Formula	Space group	Method	Energy of formation [eV per atom]
hexagonal MoTe	P6_3/m, hexagonal	r²SCAN	-0.26